Simulation summary

Compound, Space group, System, Theory, Result
Zn2Ga3AlO8, No. 166, +3% equibiaxial strain in (0001), r2SCAN, strain normal to the (0001) plane -1.851 %
MgSnBr6, No. 148, -, r2SCAN, static dielectric constant 11.3
NbW4RuC6, P-6m2, -, r2SCAN, volume 10.5 Å³/atom
LaPdNiP2, No. 119, -, r2SCAN, "resistivity times mean free path, ρλ (along c) 13.38 10⁻¹⁶ Ω m²"